First-principles data

When CoPd4Ni4 (I4/mmm, #139) is calculated with EAM (force field), the average volume per atom is 12.9 Å³ per atom.